Calculated properties

TASK run on Ga2SeS in Pm finished: calculated band gap = 2.4 eV
SevenNet-0 (machine-learned potential) run on La4Y2Sn3N2 in Imm2 finished: shear modulus (Hill average) = 9.38 GPa, Young's modulus (Hill average) = 26.48 GPa, highest zone-centre vibration of the computed cell = 449.9 cm⁻¹, energy of mixing from La6Sn3N2 and Y6Sn3N2 in the I4/mmm structure = 23.36 meV/atom, Poisson's ratio (Hill average) = 0.411, longitudinal speed of sound in a polycrystal = 3.235 km/s
DFT-HSE06 run on WTiO4 in P21, (001) surface, 10.1 Å film finished: calculated smallest direct gap = 0.909 eV
DFT-PBEsol run on YCu2O4 in I41/a, Lu substituting for Y, 1 in 4 finished: substitution energy = 0.2 eV
DFT-PBEsol run on ordered CoGa0.8Al0.2 in No. 123, (101) surface plane, 11.1 Å film finished: work function = 4.2 eV
r2SCAN+rVV10 run on VMoF6 (vanadium molybdenum fluoride) in No. 148, (10-10) surface plane, 4.5 Å film finished: electron affinity = 5.8 eV
DFT-HSE06 run on ordered Ga0.875Al0.125Sb in No. 25 finished: calculated widest gap near the Fermi level = 0.828 eV, calculated gap between filled and empty levels = 0.828 eV
DFT-HSE06 run on 1T-titanium disulphide, Mo_{Ti} center, 1 in 9 finished: calculated gap between filled and empty levels = 0.000 eV, net spin moment of the cell = 2 μB, largest spin moment on one atom = 1.683 μB
rMS-RPBEl run on SrAgGa6 intermetallic in No. 123 finished: formation energy = -0.3 eV/atom
rev-vdW-DF2 run on ordered In0.25Ga0.75Se0.75S0.25 in No. 6, ultrathin sheet, 1 layer finished: electron affinity = 4.4 eV
N12 run on Ti6NbMoCo4 intermetallic in No. 139 finished: density of states within about 0.4 eV of the Fermi level = 1.084 states/eV per atom
DFT-r2SCAN run on SrCaGe in P4/nmm, (100) surface, 17.1 Å film finished: mean distance to the nearest neighbour = 3.011 Å, distance between the film's outermost nuclei = 15.60 Å, shortest distance between two atoms = 2.863 Å
HSE12s run on SrGaSi (strontium gallium silicide) in No. 187, (11-20) surface plane, 10.4 Å film finished: density of states within about 0.2 eV of the Fermi level = 0.340 states/eV per atom
SevenNet-0 (machine-learned potential) run on NbRhSi (niobium rhodium silicide) in No. 62, Co_{Rh} center, 1 in 8 finished: substitution energy = 0.5 eV
DFT-HSE06 run on La3Ag2Al7 intermetallic in No. 166, Al_{Ag}× center, 48-atom cell finished: density of states within about 0.4 eV of the Fermi level = 0.304 states/eV per atom
DFT-PBEsol run on Ni3AuZn2 in P4/mmm, (101) surface, 8.0 Å film finished: calculated band gap = 0.0 eV
vdW-DF2 run on BaAu3Ge (barium gold germanide), (100) slab, about 12 Å thick (on the ordered crystal's own axes) finished: calculated band gap = 0.0 eV
r2SCAN-L run on AuAgIn in I4mm finished: density of states within about 0.2 eV of the Fermi level = 0.300 states/eV per atom, mean Fermi velocity = 11.58 10⁵ m/s
PET-OMAD-S (machine-learned potential) run on InLuTeSe in No. 8 finished: volume = 29 Å³/atom
r2SCAN+SOC run on Sn2AgTeSe3 in No. 166, Ar_{i}× center, 28-atom cell (remark: doubtful: a reported test of magnetic order or of stability may not show what is said of it) finished: density of states within about 0.4 eV of the Fermi level = 0.277 states/eV per atom
DFT-HSE06 run on La2Ir3RhGe4 (lanthanum iridium rhodium germanide) in No. 115, V_{Ge}× center (site 3 of 3), 30-atom cell finished: density of states within about 0.4 eV of the Fermi level = 0.402 states/eV per atom
HSE03 run on SrAg2In5, (010) film, about 12 Å thick (on the ordered crystal's own axes), with Ga for the outermost In finished: work function = 4.1 eV
DFT-r2SCAN run on Pt2Cu2Al intermetallic in No. 166, Fe_{Pt} center, 1 in 14 finished: substitution energy = -0.2 eV
DFT-r2SCAN run on In2Zn3Ge3N8 in No. 35, V_{N}× center (next to 3 Ge and 1 In), 32-atom cell finished: density of states within about 0.4 eV of the Fermi level = 0.139 states/eV per atom
PBEsol+DMFT run on Pd2CuIn intermetallic in No. 123, Fe_{Cu} center, 1 in 8 finished: largest lasting moment of a d shell in the paramagnet = 2.814 μB, largest instantaneous moment of a d shell = 2.905 μB
TASK run on MgYPd2 intermetallic in No. 123, (110) surface plane, 7.1 Å film finished: work function = 3.2 eV
DFT-HSE06 run on L12 SnPt3 in No. 221, Ca_{Sn} center, 1 in 8 finished: substitution energy = -0.4 eV
DFT-HSE06 run on ordered Ga2Si0.5Ge0.5Te in No. 82 finished: calculated band gap = 1.3 eV
DFT-r2SCAN run on ZrHfCN in No. 156, Cl_{N} center (site 1 of 3), 1 in 9 (remark: doubtful) finished: substitution energy = 3.8 eV
DFT-r2SCAN run on Sn2Cu2PtNiSc2 in No. 115 finished: volume = 16 Å³/atom
DFT-r2SCAN run on Mg2CuGaSe4 (magnesium copper gallium selenide) in No. 121, I_{Se} center, 1 in 20 finished: lattice constant a = 5.824 Å, lattice constant c = 11.60 Å, mean distance from the doped site to its 4 nearest neighbours = 2.846 Å, change in volume per atom = 2.420 %
DFT-HSE06 run on ordered Zn0.5Hg0.5Se in No. 8 finished: volume = 26 Å³/atom